DFT results

Task: estimate the LAK result for Al₂Pt₂LaMg [P3̄m1, no. 164] (remark: doubtful: it includes the strain energy of another functional's geometry).
Answer: heat of formation -1.1 eV/atom

Q: What does PET-OMAD-S (machine-learned potential) give for Cd3Zn2Te5 [Cm]?
A: The incompressibility is 43 GPa.

Task: estimate the SCAN+rVV10 result for 1T-vanadium disulfide (-1% biaxial strain in the (10-10) plane).
Answer: DOS within ~0.2 eV of E_F 0.707 states/eV per atom and average electron speed at the Fermi level 3.238 10⁵ m/s

Task: estimate the MACE-MPA-0 (machine-learned potential) result for AlIn₅Sb₃As₃ [P3m1, no. 156] (on the lattice of Ga5AlSb3As3).
Answer: incompressibility 98 GPa

Q: What does DFT-r2SCAN give for GaZnY [P6̄m2, no. 187]?
A: The cell volume per atom is 20 Å^3/atom.

Q: What does optB88-vdW give for CoRu₇ [Fm3̄m, no. 225] (-0.8% biaxial strain in the (001) plane)?
A: The DOS within ~0.2 eV of E_F is 1.047 states/eV per atom.

Task: estimate the DFT-PBEsol result for dicobalt germanide [Pnma, no. 62] (spins ferromagnetic).
Answer: cell volume per atom 11 Å^3/atom

Q: What does SevenNet-0 (machine-learned potential) give for TiCr₂CdO₆ [R3, no. 146]?
A: The lowest zone-center optical phonon frequency (negative if imaginary) is 89.94 cm-1.

Task: estimate the DFT-HSE06 result for TiMgCl₆ [P3̄, no. 147].
Answer: relative energy E_rel (reference: R3̄ ordering) -39.43 meV/atom

Task: estimate the PET-OMAD-S (machine-learned potential) result for Al₆Mn [Cmcm, no. 63] (-1.5% uniaxial strain along [001]).
Answer: cell volume per atom 15 Å^3/atom

Task: estimate the DFT-PBEsol result for Cr3Cu [Cmmm].
Answer: heat of formation 0.2 eV/atom

Q: What does DFT-PBEsol give for GaZnAgSe₃ [Cm, no. 8]?
A: The cell volume per atom is 24 Å^3/atom.

Q: What does PET-OMAD-S (machine-learned potential) give for Lu₄Sb₂BiAs [R3m, no. 160] (R3m order with 30% unlike pairs) (remark: doubtful: it relaxed to a cell whose proportions differ from the given one's by over 8%)?
A: The modulus of rigidity (Hill average) is 19.77 GPa, the Hill Young's modulus E_H is 52.75 GPa, the frequency of the highest optical mode at Γ in the computed cell is 153.4 cm-1, the E_rel (reference: R3̄m ordering, 40% unlike pairs) is -0.570 meV/atom, the Voigt-Reuss-Hill Poisson ratio ν_VRH is 0.334 and the isotropic aggregate V_P is 2.878 km/s.

Q: What does DFT-PBEsol give for Zn4SSePo2 [I-42m] (+2% uniaxial strain along [110])?
A: The cell volume per atom is 26 Å^3/atom.

Task: estimate the r²SCAN+rVV10 result for an ultrathin sheet of TiWSeS₃ (remark: doubtful).
Answer: WF 6.0 eV

Q: What does DFT-HSE06 give for Ga2Al4P3Sb3 [Pmm2]?
A: The calculated band gap is 1.1 eV.